| Compound | Case | Theory | Remark | Wave number (harmonic) [cm⁻¹] |
|---|---|---|---|---|
| α-cristobalite SiO2(101) with 4.9 single silanols per nm² | band of the N-H stretch of NH bonded to Mo and N (mixed with the symmetric N-H stretch of weakly hydrogen-bonded NH2 bonded to N; one mode per cell) at the reacting site after the step O-MoCl4* + N2H4 → O-MoCl3(NHNH2)* + HCl (earlier: MoCl5 binds at O-H and loses Cl as HCl), 1.6 nm² cell | PBEsol | such values missed their lab check in r2SCAN+rVV10; the product may have lower forms | 3324 |